Computed values

compound, system, theory, remark, s-orbital spin population in the atom's PAW sphere [electrons], p-orbital spin population in the atom's PAW sphere [electrons], l = 2 spin population in the atom's PAW augmentation sphere [electrons]
amorphous InGaZnO4 of low density (5.24 g/cm³), "In atom (neighbours O at 2.12, 2.14, 2.16, 2.16, 2.25 and 2.33 Å; nearest metal Ga at 3.08 Å; 4.63 Å from the defect) at an O vacancy (charge +1; the missing O was bonded to 1 In, 1 Ga and 1 Zn; nearest metals Ga at 1.7 Å, In at 2.2 Å, Zn at 3.0 Å, Zn at 3.4 Å and Zn at 3.8 Å)", DFT-r2SCAN, a learned potential made the glass; this form is never the stable one in HSE06, -0.001, -0.001, 0.000